First-principles data

Q: What does r2SCAN give for lithium barium orthosilicate (space group P6_3cm, no. 185) (remark: without LO-TO splitting)?
A: The maximum zone-center phonon frequency (no LO-TO splitting) is 986 cm^-1.

Q: What does r2SCAN give for CdZn3Se4 (space group P-43m) (remark: without LO-TO splitting)?
A: The maximum zone-center phonon frequency (no LO-TO splitting) is 206 cm^-1.